DFT results

a freestanding Hf0.5Zr0.5O2 membrane with (101) faces and 5 cation layers, derived from the tetragonal P42/nmc polymorph (top and bottom each with 1 replacement(s) of one O by 2 F per 45 Å² cell, alternating atomic layers of Hf and Zr, (hkl) in the 3.6 × 3.6 × 5.2 Å setting) was studied in r2SCAN+rVV10 (remark: not checked against measurements), where its average metal–oxygen bond distance for O bonded to 4 cations on the side with the higher vacuum level equals 2.21 Å and its average net Bader charge of O with 4 cation neighbors at the face with the higher E_vac equals -1.34 e.